the reaction Ru(tmm)(CO)3* → Ru(tmm)(CO)2* + CO* on Ru(10-15) (tmm: trimethylenemethane) was studied in RPBE//rev-vdW-DF2 (remark: this method puts whole depositions too far uphill), where its reaction energy for separately adsorbed reactants and products equals -0.73 eV.